DFT results

DFT-r2SCAN run on Ra2EuBiO6 (C2/m, no. 12) finished: atomic volume = 16.8 A^3/atom
DFT-HSE06 run on SrCaSn (Pnma), interstitial Sn (remark: further charges may be stable) finished: trap level E_t − E_v (+/0) = 0.34 eV, trap depth E_c − E_t (+/0) = 0.33 eV, trap level E_t − E_v (0/2-) = 0.63 eV, trap depth E_c − E_t (0/2-) = 0.04 eV
DFT-HSE06 run on TlCu2F8 (I422) finished: computed energy band gap = 0.32 eV
DFT-r2SCAN run on Ca8NiAu2 (C2/m) finished: Au quadrupolar coupling constant C_Q (absolute value) = 188 MHz, highest ν_NQR(Au) = 97.3 MHz
r2SCAN with HSE06 band edges run on MgB12C2 (Imma, no. 74), H_i defect, in the growth that favours it most finished: formation energy in the +1 charge state with the Fermi level at the valence band maximum = 0.53 eV, formation energy in the 0 charge state with the Fermi level at the valence band maximum = 2.09 eV, formation energy in the -1 charge state with the Fermi level at the valence band maximum = 4.76 eV
DFT-r2SCAN run on Sr2PtAuGa4 (Amm2, no. 38) finished: electric field gradient V_zz at Pt = -11.8 ×10²¹ V/m², Pt-site field-gradient asymmetry parameter = 0.96, electric field gradient V_zz at Au = -10.8 ×10²¹ V/m², Au-site field-gradient asymmetry parameter = 0.93, Au quadrupolar coupling constant C_Q (absolute value) = 142 MHz, highest ν_NQR(Au) = 80.9 MHz
r2SCAN+rVV10 run on C12H6KN4O2S (P21/m, no. 11) finished: nearest-neighbour bond length d(C–H) = 1.08 Å, nearest-neighbour bond length d(C–N) = 1.33 Å, closest C–C contact distance = 1.37 Å, nearest-neighbour bond length d(O–S) = 1.46 Å, nearest-neighbour bond length d(K–O) = 2.73 Å
DFT-r2SCAN run on Mg4AuZn (I422, no. 97) finished: electric field gradient V_zz at Au = -10.0 ×10²¹ V/m², Au-site field-gradient asymmetry parameter = 0.00
DFT-r2SCAN run on Ir2NbSi (Cmcm) finished: electric field gradient V_zz at Ir = 9.30 ×10²¹ V/m², Ir-site field-gradient asymmetry parameter = 0.30, Ir quadrupolar coupling constant C_Q (absolute value) = 183 MHz, highest ν_NQR(Ir) = 93.1 MHz
DFT-r2SCAN run on Ni2Cu8Au (C2/m, no. 12) finished: Au quadrupolar coupling constant C_Q (absolute value) = 36.6 MHz, highest ν_NQR(Au) = 20.6 MHz
r2SCAN with HSE06 band edges run on Mg3Al14O24 (Cm), interstitial Al, in the growth that favours it most (remark: further charges may be stable) finished: formation energy with the Fermi level at midgap = -2.21 eV
r2SCAN+rVV10 shifted to the HSE06 gap run on C16H14N2O10 (P-1, no. 2) finished: Abbe value = 11
DFT-r2SCAN run on KPtIO6 (P312, no. 149) finished: single-axis rms displacement u_rms (K, 298 K) = 0.125 Å, single-axis rms displacement u_rms (Pt, 298 K) = 0.072 Å, single-axis rms displacement u_rms (I, 298 K) = 0.073 Å, single-axis rms displacement u_rms (O, 298 K) = 0.095 Å
DFT-r2SCAN run on FePdPtAu (P4mm), 197Au Mössbauer spectrum finished: quadrupole splitting ΔE_Q of Au = 0.23 mm/s, electric field gradient V_zz at Au = 2.15 ×10²¹ V/m², Au-site field-gradient asymmetry parameter = 0.00
r2SCAN with HSE06 band edges run on LuBi3O6 (R-3, no. 148), Sn_Bi defect, in the growth that favours it most finished: formation energy in the +1 charge state with the Fermi level at the valence band maximum = -1.66 eV
DFT-r2SCAN run on PtCu2Au6 (C2/m, no. 12) finished: electric field gradient V_zz at Pt = 1.26 ×10²¹ V/m², Pt-site field-gradient asymmetry parameter = 0.99
r2SCAN+rVV10 with HSE06 band edges run on cubic Bi4Si3O12 (100)/SiO2 (001) [P41212] heterointerface (remark: this method missed its lab check) finished: conduction band offset of Bi4Si3O12 with respect to SiO2 = -0.91 eV
r2SCAN+rVV10 with HSE06 band edges run on cubic ZrO2 (110)/sillenite Bi12SiO20 (110) heterointerface (remark: this method missed its lab check) finished: conduction band offset of ZrO2 with respect to Bi12SiO20 = 0.96 eV
r2SCAN with HSE06 band edges run on Ba4AgAuO6 (Cmcm, no. 63), F_O defect, site 8g at 0.16 0.4 0.25, in the growth that favours it most (remark: further charges may be stable) finished: formation energy in the +1 charge state with the Fermi level at the valence band maximum = -0.24 eV
DFT-r2SCAN run on Sr3CaIrO6 (R-3c, no. 167), neutral V_Sr defect, Sr-rich (remark: ends as Ca on Sr's site, 4.9 Å from a vacancy of Ca) finished: defect formation enthalpy ΔH_f = 5.54 eV
DFT-r2SCAN run on Sc5PtCu4 (P4/mmm, no. 123) finished: electric field gradient V_zz at Pt = -7.81 ×10²¹ V/m², Pt-site field-gradient asymmetry parameter = 0.00
DFT-r2SCAN run on Ba7Ag2Au2 (Imm2), 197Au Mössbauer spectrum finished: quadrupole splitting ΔE_Q of Au = -1.21 mm/s, electric field gradient V_zz at Au = -10.6 ×10²¹ V/m², Au-site field-gradient asymmetry parameter = 0.69
DFT-r2SCAN run on CrGeOS (P1, no. 1) finished: E_f = -0.93 eV/atom
r2SCAN + SOC run on Mn5Co4Ru (P4/mmm) finished: Ru orbital moment for magnetization along the c axis = 0.069 μ_B, m_orb(Ru) for M ∥ a = 0.070 μ_B